With DFT-r2SCAN, we obtain for ZnO in P63mc (wurtzite structure, under a constant hydrostatic pressure of 8 GPa, in shear on (0001) along [1-100], other stresses relaxed, stress and strain counted from the hydrostatic state) a min. Zn-O distance at max. stress (neighbors defined at zero strain) of 1.93 Å and a maximum Zn–O bond length at peak stress (bonds as defined in the unstrained crystal) of 2.01 Å.